Simulation summary

Crystal	Case	Functional	Remark	Peak absorption cross section at the oxygen K edge (1st peak out of 3) [Mb]	Oxygen K-edge photoabsorption cross section at peak 2 of 3 [Mb]	Oxygen K-edge X-ray absorption cross section at peak 3 of 3 [Mb]
low-density a-InGaZnO4 model with ρ = 4.75 g·cm⁻³	O atom (neighbours Zn at 1.97 Å (which has 4 O), In at 2.03 Å (4 O), In at 2.15 Å (6 O)), melt-quench model no. 3, without defects, 1 eV smearing, energy calibration from the experimental ZnO peak position	LAK with a full core hole on r²SCAN geometries	not checked against measurements; a learned potential made the glass	0.86	0.78	0.37